DFT results

compound & symmetry & system & functional & remark & electron effective mass [mₑ] & measured \\
\hline
SnZnO3 & P4/mbm & - & DFT-r2SCAN & - & 0.19 & - \\
ordered Sr0.5Ca0.5Cu2O2 & I-4m2 & - & DFT-HSE06 & - & 0.36 & - \\
SnCl2F & I4/mmm & - & PBEsol+D3(BJ) & - & 0.24 & - \\
AgHS & Pmc21 & - & DFT-HSE06 & - & 0.34 & - \\
Al2PbCaO5 & Cm & - & DFT-PBEsol & - & 0.43 & - \\
2H-GaAs & - & shear strain of +3.6% between the [0001] and [1-100] directions & v2-sregTM & - & 0.05 & unstrained GaAs (F-43m): electron mass 0.068 m_e (Γ valley) \\
Cu2CsP & I41/amd & - & AK13 & - & 0.54 & - \\
NaCl & R3m & -1.5% isotropic strain within the (11-20) plane & DFT-PBEsol & - & 0.47 & - \\
ordered Ga0.8Al0.2P0.4As0.6 & Imm2 & - & AK13 & doubtful & 0.16 & - \\
orthorhombic PbO & - & at p = 3 GPa & v2-sregTM & - & 0.28 & - \\
BaSe2Te & P-421m & - & TASK & - & 0.68 & - \\
C18H10I2N2 & P21/c & - & rVV10 & doubtful: two programs disagree under rVV10 & 3.32 & - \\
HfCs2F4I2 & I4/mmm & - & DFT-PBEsol & doubtful & 0.43 & - \\
Cd3STe2 & Imm2 & -3% isotropic strain within the (001) plane & DFT-r2SCAN & - & 0.10 & - \\
ordered CsCuCdSe1.5S0.5 & Cm & - & DFT-r2SCAN & - & 0.31 & - \\
Ag3SnF7 & R3m & - & DFT-HSE06 & - & 0.48 & - \\
AlAgS2 & Pna21 & under uniaxial strain of +3% in the [001] direction & optB88-vdW & - & 0.22 & - \\
C5FeSe5 & C2/c & +1% isotropic strain within the (100) plane & DFT-HSE06 & - & 2.60 & - \\
TiInCu2LiSe4 & P-42m & - & TPSS & - & 0.95 & - \\
Li4B4TeSSe6 & P1 & - & DFT-PBEsol & - & 0.43 & - \\
In2HfBr2I4 & C2/m & +3% biaxial strain in the (100) plane & DFT-PBEsol & - & 0.97 & - \\
GaTlLi2Se4 & I-42m & shear strain of +3% between the [001] and [110] directions & DFT-PBEsol & - & 0.12 & - \\
HfSn2S5Se & Cm & - & vdW-DF-cx & - & 0.94 & - \\
Zn2HgBeSe4 & R3m & under uniaxial strain of +2% in the [0001] direction & DFT-PBEsol & doubtful: the gap is so narrow that the bands may be inverted & 0.05 & - \\